DFT results

When the 24 Ga atoms in low-density non-crystalline InGaZnO4 (mass density 5.24 g/cm³) (defect-free, quenched sample 6) is calculated with LAK on r2SCAN geometries (remark: such values missed their lab check; a learned potential made the glass), the average magnitude of the ⁷¹Ga quadrupole coupling constant C_Q over all Ga atoms is 15.7 MHz, the ⟨abs(C_Q)⟩ of ⁷¹Ga over the 21 sites with 4 Ga–O bonds each is 16.3 MHz and the ⟨abs(C_Q)⟩ of ⁷¹Ga over the 3 sites with 5 Ga–O bonds each is 11.8 MHz.